First-principles data

| crystal | symmetry | system | functional | remark | result |
|---|---|---|---|---|---|
| Ga$_{2}$P$_{4}$Sr$_{3}$ | C2/c | point defect Nd$_\text{Sr}$, Wyckoff position 4e at (0, 0.1, 0.25) | HSE06 | 4f levels left out | trap level E$_{t}$ − E$_{v}$ (0/+) 1.52 eV; trap depth E$_{c}$ − E$_{t}$ (0/+) 0.26 eV |
| orthorhombic ruthenium sesquisilicide | - | point defect Ga$_\text{Si}$, 8d site (0.13, 0.4, 0.4) | r²SCAN with HSE06 band edges | - | trap level E$_{t}$ − E$_{v}$ (−/0) 0.00 eV; trap depth E$_{c}$ − E$_{t}$ (−/0) 1.09 eV |
| SrNb2O4 | Pbcm | O vacancy, site 4d at 0.49 0.65 0.25 | DD-RSH-CAM | - | trap level E$_{t}$ − E$_{v}$ (−/0) 1.60 eV; trap depth E$_{c}$ − E$_{t}$ (−/0) 0.45 eV |
| Cd$_{3}$Te$_{4}$Zn | P$\bar{4}$3m | point defect In$_\text{Cd}$ | HSE06 | - | trap level E$_{t}$ − E$_{v}$ (0/+) 1.70 eV; trap depth E$_{c}$ − E$_{t}$ (0/+) 0.01 eV |
| CuLuS$_{3}$Sr | Cmcm | point defect F$_\text{S}$, at (0, 0.37, 0.56), Wyckoff 8f | HSE06 | - | trap level E$_{t}$ − E$_{v}$ (0/+) 2.23 eV; trap depth E$_{c}$ − E$_{t}$ (0/+) 0.04 eV |
| BSe$_{3}$Tl$_{3}$ | P2$_{1}$/m | point defect v$_\text{Tl}$, Wyckoff position 2e at (0.19, 0.25, 0.02) | r²SCAN+rVV10 with HSE06 band edges | - | trap level E$_{t}$ − E$_{v}$ (−/0) 0.01 eV; trap depth E$_{c}$ − E$_{t}$ (−/0) 1.22 eV |
| As$_{3}$PSi$_{2}$Zn$_{2}$ | C2 | point defect Li$_\text{Zn}$ | HSE06 | - | trap level E$_{t}$ − E$_{v}$ (−/0) 0.03 eV; trap depth E$_{c}$ − E$_{t}$ (−/0) 1.76 eV |
| IrSbTe | P2$_{1}$3 | point defect I$_\text{Te}$ | DD-RSH-CAM | further charges may be stable | trap level E$_{t}$ − E$_{v}$ (0/+) 1.01 eV; trap depth E$_{c}$ − E$_{t}$ (0/+) 0.03 eV |
| calcium scandate | Fd$\bar{3}$m | point defect Li$_\text{Ca}$ | HSE06 | - | trap level E$_{t}$ − E$_{v}$ (0/+) 0.60 eV; trap depth E$_{c}$ − E$_{t}$ (0/+) 4.97 eV; trap level E$_{t}$ − E$_{v}$ (−/0) 0.77 eV; trap depth E$_{c}$ − E$_{t}$ (−/0) 4.80 eV |
| AcCl3 | P63/m | interstitial Li | DD-RSH-CAM | further charges may be stable | trap level E$_{t}$ − E$_{v}$ (0/+) 7.34 eV; trap depth E$_{c}$ − E$_{t}$ (0/+) 0.61 eV |
| neodymium hydroxysulfate | P2$_{1}$/c | point defect Ca$_\text{Nd}$ | HSE06 | further charges may be stable; 4f levels left out | trap level E$_{t}$ − E$_{v}$ (−/0) 0.98 eV; trap depth E$_{c}$ − E$_{t}$ (−/0) 6.40 eV |
| Lu$_{2}$O$_{11}$Ti$_{4}$ | C2/c | point defect H$_\text{i}$ | r²SCAN with HSE06 band edges | further charges may be stable | trap level E$_{t}$ − E$_{v}$ (0/+) 3.94 eV; trap depth E$_{c}$ − E$_{t}$ (0/+) 0.87 eV |
| orthorhombic silicon diarsenide | Pbam | point defect S$_\text{As}$, 4h position, fractional coordinates 0.05, 0.89, 0.5 | r²SCAN+rVV10 with HSE06 band edges | further charges may be stable | trap level E$_{t}$ − E$_{v}$ (−/+) 1.36 eV; trap depth E$_{c}$ − E$_{t}$ (−/+) 0.13 eV |
| CaO$_{7}$P$_{2}$Pd | Imma | point defect Li$_\text{Ca}$ | r²SCAN with HSE06 band edges | - | trap level E$_{t}$ − E$_{v}$ (−/0) 0.14 eV; trap depth E$_{c}$ − E$_{t}$ (−/0) 2.23 eV |
| scandium(III) sulfide | P$\bar{1}$ | point defect Mg$_\text{Sc}$, 2i Wyckoff site with reduced coordinates (0.33, 0.75, 0.75) | HSE06 | - | trap level E$_{t}$ − E$_{v}$ (−/0) 0.02 eV; trap depth E$_{c}$ − E$_{t}$ (−/0) 2.21 eV |
| Cu$_{2}$S$_{3}$Si | Cmc2$_{1}$ | point defect S$_\text{i}$ | r²SCAN with HSE06 band edges | further charges may be stable | trap level E$_{t}$ − E$_{v}$ (2−/0) 1.69 eV; trap depth E$_{c}$ − E$_{t}$ (2−/0) 0.70 eV |
| SnS2 | R-3m | S vacancy, site 6c at 0 0 0.14 | HSE06 | further charges may be stable | trap level E$_{t}$ − E$_{v}$ (+/2+) 1.28 eV; trap depth E$_{c}$ − E$_{t}$ (+/2+) 0.99 eV; trap level E$_{t}$ − E$_{v}$ (0/+) 1.34 eV; trap depth E$_{c}$ − E$_{t}$ (0/+) 0.92 eV |
| LiMo$_{4}$Nd$_{2}$O$_{16}$Tl | C2/c | point defect Nd$_\text{Li}$ | DD-RSH-CAM | further charges may be stable; 4f levels left out | trap level E$_{t}$ − E$_{v}$ (+/2+) 3.68 eV; trap depth E$_{c}$ − E$_{t}$ (+/2+) 1.07 eV; trap level E$_{t}$ − E$_{v}$ (0/+) 4.62 eV; trap depth E$_{c}$ − E$_{t}$ (0/+) 0.13 eV |
| Rb3GePSe7 | P-1 | Sb on Se's site, site 2i at 0.04 0.93 0.69 | r²SCAN+rVV10 with HSE06 band edges | - | trap level E$_{t}$ − E$_{v}$ (0/+) 0.77 eV; trap depth E$_{c}$ − E$_{t}$ (0/+) 1.73 eV; trap level E$_{t}$ − E$_{v}$ (−/0) 1.45 eV; trap depth E$_{c}$ − E$_{t}$ (−/0) 1.05 eV |
| Er2Ge2O7 | P41212 | Mg on Er's site | r²SCAN with HSE06 band edges | 4f levels left out | trap level E$_{t}$ − E$_{v}$ (−/0) 1.66 eV; trap depth E$_{c}$ − E$_{t}$ (−/0) 4.11 eV |
| Mg$_{2}$P$_{2}$Se$_{6}$ | R$\bar{3}$ | point defect I$_\text{Se}$ | HSE06 | - | trap level E$_{t}$ − E$_{v}$ (0/+) 1.61 eV; trap depth E$_{c}$ − E$_{t}$ (0/+) 1.39 eV; trap level E$_{t}$ − E$_{v}$ (−/0) 1.92 eV; trap depth E$_{c}$ − E$_{t}$ (−/0) 1.09 eV |
| Ag$_{5}$KS$_{3}$ | P$\bar{6}$2c | point defect v$_\text{K}$, crystallographic site 2a located at 0, 0, 0 | r²SCAN with HSE06 band edges | - | trap level E$_{t}$ − E$_{v}$ (−/0) 0.14 eV; trap depth E$_{c}$ − E$_{t}$ (−/0) 1.06 eV |
| CdCu$_{2}$GeSe$_{2}$Te$_{2}$ | C2 | point defect In$_\text{Cd}$ | r²SCAN+rVV10 with HSE06 band edges | - | trap level E$_{t}$ − E$_{v}$ (0/+) 0.78 eV; trap depth E$_{c}$ − E$_{t}$ (0/+) 0.01 eV |
| CsAgHfTe₃ | P2₁/m | substitutional Tb on the Ag site | DD-RSH-CAM | further charges may be stable; 4f levels left out | trap level E$_{t}$ − E$_{v}$ (+/2+) 0.54 eV; trap depth E$_{c}$ − E$_{t}$ (+/2+) 0.42 eV |